Q: What does LDA give for AuNCO (Cmcm, no. 63)?
A: The ΔEf is 0.3 eV per atom.

Task: estimate the HSE06 result for WPt4Cu3 (I4/mmm) (remark: doubtful: it includes the strain energy of another functional's geometry).
Answer: ΔEf -0.2 eV per atom

Q: What does HSE06 give for Ba3ScAlO6 (Cmcm, no. 63)?
A: The ΔEf is -3.1 eV per atom.

Task: estimate the vdW-DF2 result for Na3SeO4F (I4/mcm, no. 140) (remark: doubtful: it includes the strain energy of another functional's geometry).
Answer: ΔEf -1.7 eV per atom